Simulation summary

crystal & symmetry & case & method & remark & result \\
\hline
aphthitalite (K$_{3}$Na(SO$_{4}$)$_{2}$) & - & - & DFT (r2SCAN) & - & net magnetic moment μ 0.00 μB per atom \\
Mg$_{2}$TeSe & R3m & (11-20) surface & DFT (r2SCAN) & - & ionization energy 5.97 eV \\
CdInAsTe & Pmn21 & neutral Cd vacancy & DFT (r2SCAN) & - & change in total supercell magnetisation on introducing a vacancy 0.00 Bohr magnetons \\
PbSiO$_{4}$ & I4$_{1}$/amd & (112) surface & DFT (r2SCAN) & - & surface energy σ 0.91 J/m^2 \\
Li$_{17}$Zn$_{15}$N$_{16}$ & I-43m & - & DFT (r2SCAN) & - & net magnetic moment μ 0.00 μB per atom \\
Bi$_{2}$CdSe$_{4}$ & Fd-3m & - & r2SCAN+rVV10 & - & crystallographic density D$_{x}$ 6.68 g/cm^3; decomposition energy ΔE$_{d}$ (compound minus competing phases) 45 meV atom⁻¹; cohesive energy 2.94 eV atom⁻¹ \\
AcPt$_{2}$As$_{2}$ & Pnma & (010) surface & DFT (r2SCAN) & - & surface energy σ 0.80 J/m^2 \\
Cs$_{2}$Mg$_{4}$SiF$_{14}$ & C2/m & - & DFT (r2SCAN) & - & incompressibility 49 GPa \\
Mg5OsTe36O78 & P3 & - & DFT (r2SCAN) & - & net magnetic moment μ 0.00 μB per atom \\
SrPb$_{2}$Cd$_{2}$S$_{3}$F$_{4}$ & C2 & - & DFT (r2SCAN) & - & modulus of rigidity (G) 22 GPa; Young's modulus (Y) 57 GPa \\
GaAlO$_{3}$ & R-3 & - & DFT (r2SCAN) & - & crystallographic density D$_{x}$ 5.30 g/cm^3; decomposition energy ΔE$_{d}$ (compound minus competing phases) 13 meV atom⁻¹; cohesive energy 5.68 eV atom⁻¹ \\
SmOI & P4/nmm & - & DD-r2SCANH & 4f levels left out & calculated energy band gap 5.49 eV \\